Bi2SbAsS6Se2 (P1) by PBEsol => calculated smallest direct gap 1.252 eV
Co₂Pt (No. 164), +1% biaxial strain in the (0001) plane by MEAM (force field) => total energy per atom referenced to zero strain 3.015 meV per atom, mean in-plane stress σ∥ (positive = tensile) 3.662 GPa
Nb₆MnMg (No. 200), on the lattice of Nb6MnAl by rMS-RPBEl (remark: doubtful) => N(E) within ~0.2 eV of EF 0.614 states/eV per atom
AuNa2AsS4 (Pmn21) by PET-OMat-S (machine-learned potential) => lowest optical phonon frequency at Γ (imaginary shown as negative) 31.24 cm-1
Cd₅MnPt₆ (No. 71) by HSE06 => calculated Eg 0.00 eV
Mn₄Pt₂CuAg (No. 21), +2% biaxial strain in the (001) plane by PBEsol+DMFT => largest lasting magnetic moment of any d shell in the paramagnetic regime 3.761 Bohr magnetons, largest instantaneous d-shell magnetic moment 3.880 Bohr magnetons
CdCoSe₂ (No. 115) by rVV10 (remark: not the ground state) => G_VRH 10.54 GPa, Young's modulus (Voigt–Reuss–Hill average) 27.84 GPa, elastic stiffness constant C11 55.75 GPa, elastic stiffness constant C12 20.64 GPa, elastic stiffness constant C13 19.44 GPa, elastic stiffness constant C33 24.64 GPa
CaInSn (No. 194), at 0.5 GPa by PBEsol+D3(BJ)+SOC (remark: doubtful) => N(E) within ~0.2 eV of EF 0.359 states/eV per atom
AgTmSe₂ (No. 166) by PBEsol => N(E) within ~0.2 eV of EF 2.431 states/eV per atom, Fermi-surface average of vF 0.814 10⁵ m/s, spin polarisation in the vicinity of the Fermi level -81.94 %, largest on-site spin moment 1.488 Bohr magnetons
Co₄Pt₅Cu (No. 123), +2% biaxial strain in the (001) plane by HISS => N(E) within ~0.2 eV of EF 0.319 states/eV per atom, spin polarisation in the vicinity of the Fermi level -34.76 %, largest on-site spin moment 2.462 Bohr magnetons
CBr₃F (No. 62), at 4.5 GPa by HSE06+D3(BJ) => electron effective mass m* 2.79 m_e
HfTi₃Se₈ (No. 12), +0.75% biaxial strain in the (001) plane by r2SCAN (remark: doubtful: the average over energy may be far from the value at the Fermi level itself, and can even change the other way) => N(E) within ~0.4 eV of EF 0.203 states/eV per atom
VNO₂F₆ (No. 65), at 2 GPa by LDA => average volume per atom 10.1 Å³ per atom
Cs₂SiF₆ (No. 225), +1% biaxial strain in the (111) plane by evGW0@PBEsol => calculated smallest direct gap 11.42 eV
PNi₂GaO₆ (No. 146) by PBEsol => elastic stiffness constant C13 125.1 GPa, elastic stiffness constant C33 311.4 GPa, elastic stiffness constant C44 64.76 GPa, largest on-site spin moment 1.462 Bohr magnetons, νH 0.329, polycrystalline P-wave velocity 7.338 km s⁻¹
MgPb₃S₃Se (No. 160) by TASK => electron effective mass m* 0.31 m_e